Computed values

| Formula | Symmetry | Case | Method | Remark | Result |
|---|---|---|---|---|---|
| Rh3HfGe2 | P63/mmc | - | r2SCAN+SOC | - | electronic density of states near the Fermi level (within about 0.4 eV) 0.301 states/eV per atom |
| Pt3SnS4Se4 | Cm | ultrathin sheet, 1 layer thick | rVV10 | - | cleaving energy 0.42 J/m2 |
| ordered Al0.75Ga0.25SI | Cm | - | BEEF-vdW | - | heat of formation -0.96 eV/atom |
| Ti2TaHfSe8 | Cm | H_i^0, supercell of 36 atoms | r2SCAN+D3(BJ) | - | electronic density of states near the Fermi level (within about 0.4 eV) 0.395 states/eV per atom |
| Cu6CrO8 | Fm-3m | - | DFT-PBEsol | - | unit-cell parameter a 8.965 angstrom |
| TiRhAs | Pnma | Hf substituting for Ti, 1 in 8 | r2SCAN+rVV10 | doubtful: the average over energy may be far from the value at the Fermi level itself, and can even change the other way | electronic density of states near the Fermi level (within about 0.4 eV) 0.388 states/eV per atom |
| ordered In0.125Ga0.125Al0.75N | P3m1 | - | DFT-PBEsol | doubtful | ε_∞ (isotropic average) 5.166; directionally averaged long-wavelength refractive index 2.273 |
| ordered In0.6Al0.1Ga0.3P0.4As0.6 | Pm | - | DFT-PBEsol | - | heat of formation -0.23 eV/atom |